DFT results

Compound & Space group & Case & Method & γ_surf [J m⁻²] \\
\hline
ordered Cs0.5K0.5 (101) & P4/mmm & 11.7 Å film & MS2 & 0.1 \\